First-principles data

With hybrid DFT (HSE06), we obtain for the Si_Ga defect in La₃Ga (space group P6₃/mmc) (1 in 6) (remark: doubtful: it includes the strain energy of another functional's geometry) a ΔE_sub of -0.14 eV.
Calculations on Ge₄Bi₂TaNbO₁₂ (space group P1) with hybrid DFT (HSE06) (remark: doubtful: the cells may differ in a second way, such as a distortion that only some of them made, so their differences needn't come from the stated change) yield a theoretical E_gap of 2.76 eV.